Calculated properties

gas-phase reaction GeCl3(NiPr2) → GeCl3 + NiPr2 by a collision-limit estimate on r2SCAN-D4//PBE0-D3(BJ) (remark: not checked against measurements) → log10(k∞,max/s⁻¹) at 200 °C -8.4, log10(k∞,max/s⁻¹) at 300 °C -3.4, log10(k∞,max/s⁻¹) at 400 °C 0.1
the gas-phase reaction B(tBu)Cl2 → BCl2 + tBu by a collision-limit estimate on PBE0-D3(BJ) (remark: not checked against measurements) → log10(k∞,max/s⁻¹) at 200 °C -22.1, log10(k∞,max/s⁻¹) at 300 °C -14.8, log10(k∞,max/s⁻¹) at 400 °C -9.7
gas-phase reaction B(SiH3)Cl2 → BCl2 + SiH3 by a collision-limit estimate on ωB97M(2)//PBE0-D3(BJ) (remark: not checked against measurements) → log10(k∞,max/s⁻¹) at 200 °C -22.3, log10(k∞,max/s⁻¹) at 300 °C -15.4, log10(k∞,max/s⁻¹) at 400 °C -10.5
gas-phase reaction [AlMe2(OH)]2 → 2 AlMe2(OH) by a collision-limit estimate on ωB97M-V//PBE0-D3(BJ) (remark: not checked against measurements) → log10(k∞,max/s⁻¹) at 200 °C -4.7, log10(k∞,max/s⁻¹) at 300 °C -0.4, log10(k∞,max/s⁻¹) at 400 °C 2.7
gas-phase reaction [V(OMe)4]2 → 2 V(OMe)4 by a collision-limit estimate on PBE0-D3(BJ) (remark: not checked against measurements; a ground state's spin is unsure; at the collision or kT/h limit) → log10(k∞,max/s⁻¹) at 400 °C 13.1
gas-phase reaction [Ti(SH)4]2 → 2 Ti(SH)4 by a collision-limit estimate on ωB97M-V//PBE0-D3(BJ) (remark: not checked against measurements) → log10(k∞,max/s⁻¹) at 200 °C 12.0
gas-phase reaction AlCl2(NMe2) → AlCl(NMe2) + Cl by a collision-limit estimate on ωB97M(2)//PBE0-D3(BJ) (remark: not checked against measurements) → log10(k∞,max/s⁻¹) at 200 °C -37.2, log10(k∞,max/s⁻¹) at 300 °C -27.7, log10(k∞,max/s⁻¹) at 400 °C -21.1
the gas-phase reaction Sb(NEtMe)3 → Sb(NEtMe)2 + NEtMe by a collision-limit estimate on ωB97M(2)//PBE0-D3(BJ) (remark: not checked against measurements) → log10(k∞,max/s⁻¹) at 200 °C -5.2, log10(k∞,max/s⁻¹) at 300 °C -0.6, log10(k∞,max/s⁻¹) at 400 °C 2.6
gas-phase reaction Ag(hfac)(PF3) → Ag(hfac) + PF3, hfac: hexafluoroacetylacetonato by a collision-limit estimate on PBE0-D3(BJ) (remark: not checked against measurements) → log10(k∞,max/s⁻¹) at 200 °C 6.3, log10(k∞,max/s⁻¹) at 300 °C 8.4, log10(k∞,max/s⁻¹) at 400 °C 9.8
gas-phase reaction SiCl3(O2CH) → SiCl3 + O2CH by a collision-limit estimate on ωB97M-V//PBE0-D3(BJ) (remark: not checked against measurements) → log10(k∞,max/s⁻¹) at 200 °C -35.4, log10(k∞,max/s⁻¹) at 300 °C -25.9, log10(k∞,max/s⁻¹) at 400 °C -19.2
gas-phase reaction SiPh(NMe2)3 → Si(NMe2)3 + Ph by a collision-limit estimate on PBE0-D3(BJ) (remark: not checked against measurements) → log10(k∞,max/s⁻¹) at 200 °C -25.0, log10(k∞,max/s⁻¹) at 300 °C -17.0, log10(k∞,max/s⁻¹) at 400 °C -11.5
gas-phase reaction Al(NMe2)(OiPr)2 → Al(NMe2)(OiPr) + OiPr by a collision-limit estimate on ωB97M-V//PBE0-D3(BJ) (remark: not checked against measurements) → log10(k∞,max/s⁻¹) at 200 °C -34.2, log10(k∞,max/s⁻¹) at 300 °C -24.7, log10(k∞,max/s⁻¹) at 400 °C -18.0
gas-phase reaction TiCp2H2 → TiCp2H + H by a collision-limit estimate on CCSD(T)//PBE0-D3(BJ) (remark: not checked against measurements) → log10(k∞,max/s⁻¹) at 200 °C -9.6, log10(k∞,max/s⁻¹) at 300 °C -5.1, log10(k∞,max/s⁻¹) at 400 °C -1.9
gas-phase reaction In(NEt2)3 → In(NEt2)2 + NEt2 by a collision-limit estimate on CCSD(T)//PBE0-D3(BJ) (remark: not checked against measurements) → log10(k∞,max/s⁻¹) at 200 °C -5.5, log10(k∞,max/s⁻¹) at 300 °C -0.9, log10(k∞,max/s⁻¹) at 400 °C 2.4
gas-phase reaction TiFCl3 → TiFCl2 + Cl by a collision-limit estimate on ωB97M(2)//PBE0-D3(BJ) (remark: not checked against measurements) → log10(k∞,max/s⁻¹) at 200 °C -24.3, log10(k∞,max/s⁻¹) at 300 °C -17.1, log10(k∞,max/s⁻¹) at 400 °C -12.0
gas-phase reaction NiCl → Ni + Cl by a collision-limit estimate on PBE0-D3(BJ) (remark: not checked against measurements; a ground state's spin is unsure) → log10(k∞,max/s⁻¹) at 200 °C -25.2, log10(k∞,max/s⁻¹) at 300 °C -18.2, log10(k∞,max/s⁻¹) at 400 °C -13.2
gas-phase reaction Sb(iPr)3 → Sb(iPr)2 + iPr by a collision-limit estimate on r2SCAN-D4//PBE0-D3(BJ) (remark: not checked against measurements) → log10(k∞,max/s⁻¹) at 200 °C -0.6, log10(k∞,max/s⁻¹) at 300 °C 3.0, log10(k∞,max/s⁻¹) at 400 °C 5.5
the gas-phase reaction ZnCl(NH2) → ZnCl + NH2 by a collision-limit estimate on ωB97M-V//PBE0-D3(BJ) (remark: not checked against measurements) → log10(k∞,max/s⁻¹) at 200 °C -20.5, log10(k∞,max/s⁻¹) at 300 °C -13.9, log10(k∞,max/s⁻¹) at 400 °C -9.3
gas-phase reaction HfCl4(NMe3) → HfCl4 + NMe3 by a collision-limit estimate on ωB97M(2)//PBE0-D3(BJ) (remark: not checked against measurements) → log10(k∞,max/s⁻¹) at 200 °C 6.9, log10(k∞,max/s⁻¹) at 300 °C 8.9, log10(k∞,max/s⁻¹) at 400 °C 10.3
the gas-phase reaction SbCl2(NMe2) → SbCl2 + NMe2 by a collision-limit estimate on CCSD(T)//PBE0-D3(BJ) (remark: not checked against measurements) → log10(k∞,max/s⁻¹) at 200 °C -7.3, log10(k∞,max/s⁻¹) at 300 °C -2.7, log10(k∞,max/s⁻¹) at 400 °C 0.5
the gas-phase reaction VCl3(NEt2) → VCl3 + NEt2 by a collision-limit estimate on PBE0-D3(BJ) (remark: not checked against measurements) → log10(k∞,max/s⁻¹) at 200 °C -8.7, log10(k∞,max/s⁻¹) at 300 °C -3.8, log10(k∞,max/s⁻¹) at 400 °C -0.4
gas-phase reaction Ta(OH)2 → Ta(OH) + OH by a collision-limit estimate on CCSD(T)//PBE0-D3(BJ) (remark: not checked against measurements; a ground state's spin is unsure; spin-orbit coupling is treated only roughly; a large T1 diagnostic; the program warned about an electronic state) → log10(k∞,max/s⁻¹) at 200 °C -45.1, log10(k∞,max/s⁻¹) at 300 °C -34.2, log10(k∞,max/s⁻¹) at 400 °C -26.6
gas-phase reaction ScI2 → ScI + I by a collision-limit estimate on PBE0-D3(BJ) (remark: not checked against measurements; a ground state's spin is unsure) → log10(k∞,max/s⁻¹) at 200 °C -25.0, log10(k∞,max/s⁻¹) at 300 °C -18.0, log10(k∞,max/s⁻¹) at 400 °C -13.1
gas-phase reaction HfFCl3 → HfFCl2 + Cl by a collision-limit estimate on PBE0-D3(BJ) (remark: not checked against measurements) → log10(k∞,max/s⁻¹) at 200 °C -38.0, log10(k∞,max/s⁻¹) at 300 °C -28.4, log10(k∞,max/s⁻¹) at 400 °C -21.7